ReSTe (F-43m), +3% uniaxial strain along [110], other dimensions held / DFT (r2SCAN) / mean nearest-neighbor separation 2.499 Å / shortest Re nearest-neighbour distance 2.330 Å / distance from Re to its farthest first-shell neighbor 2.334 Å
Pd₄In₃Sb (Cmmm, no. 65), same cell size and shape as Au₄In₃Sb / DFT (r2SCAN) / mean nearest-neighbor separation 2.824 Å / ⟨d⟩ from the Pd site to its 6 NNs 2.843 Å
YGe3O6H3 (R3m), on the lattice of ScGe3O6H3 / DFT (r2SCAN) / mean nearest-neighbor separation 1.408 Å / ⟨d⟩ from the Y site to its 6 NNs 2.243 Å
W₄BC (P2/c, no. 13), biaxially strained by +1.5% in the (100) plane, cell otherwise fixed / DFT (r2SCAN) / mean nearest-neighbor separation 2.143 Å / shortest W nearest-neighbour distance 2.124 Å / distance from W to its farthest first-shell neighbor 2.191 Å
ScSiO (C2/m, no. 12), same cell size and shape as LaSiO / DFT (r2SCAN) / mean nearest-neighbor separation 2.179 Å / ⟨d⟩ from the Sc site to its 4 NNs 2.259 Å
K2CdSiS4 (I-42m), on the lattice of Ag2CdSiS4 / DFT (PBEsol) / mean nearest-neighbor separation 2.240 Å / ⟨d⟩ from the K site to its 4 NNs 2.625 Å
K2TlPO4 (Imm2), +1.5% biaxial strain in the (001) plane, other dimensions held / hybrid DFT (HSE06) / mean nearest-neighbor separation 1.933 Å / shortest O nearest-neighbour distance 1.536 Å / distance from O to its farthest first-shell neighbor 1.555 Å
PrAg₇O₁₂ (Im3̄, no. 204), under uniaxial strain of +2.25% in the [110] direction, other dimensions fixed / DFT (r2SCAN) / mean nearest-neighbor separation 2.094 Å / shortest Pr nearest-neighbour distance 2.707 Å / distance from Pr to its farthest first-shell neighbor 2.749 Å
HfNbS4 (P-3m1), +2.4% uniaxial strain along [1-100], other dimensions held / r2SCAN+rVV10 / mean nearest-neighbor separation 2.514 Å / shortest Hf nearest-neighbour distance 2.520 Å / distance from Hf to its farthest first-shell neighbor 2.537 Å
Hg2Cd3S4Te (R3m), +2.25% biaxial strain in the (10-10) plane, other dimensions held / DFT (r2SCAN) / mean nearest-neighbor separation 2.613 Å / shortest Hg nearest-neighbour distance 2.581 Å / distance from Hg to its farthest first-shell neighbor 2.894 Å
NaMg₅ (P6/mmm, no. 191), same cell size and shape as SrMg₅ / DFT (PBEsol) / mean nearest-neighbor separation 3.148 Å / ⟨d⟩ from the Na site to its 18 NNs 3.827 Å
Ta4Ir3 (P6/mmm), on the lattice of Ta4Co3 / DFT (r2SCAN) / mean nearest-neighbor separation 2.535 Å / ⟨d⟩ from the Ir site to its 12 NNs 2.667 Å
Sn₅S₂SeTe₂ (I4mm, no. 107), same cell size and shape as Ge₅S₂SeTe₂ / DFT (r2SCAN) / mean nearest-neighbor separation 2.810 Å / mean first-shell distance ⟨R⟩ for the Sn site 2.879 Å
AsN9 (R-3), on the lattice of SbN9 / HSE06+D3 / mean nearest-neighbor separation 1.237 Å / ⟨d⟩ from the As site to its 3 NNs 1.913 Å
Ag₂Ga₂Se₃S (Fmm2, no. 42), same cell size and shape as In₂Ga₂Se₃S / DFT (r2SCAN) / mean nearest-neighbor separation 2.462 Å / ⟨d⟩ from the Ag site to its 10 NNs 3.290 Å
TaRh₃ (P6₃/mmc, no. 194), same cell size and shape as TaCo₃ / DFT (r2SCAN) / mean nearest-neighbor separation 2.528 Å / ⟨d⟩ from the Rh site to its 12 NNs 2.543 Å